DFT results

Within HSE06, CuGe2O5 (No. 51) is found to have a volume of 14 Å3/atom.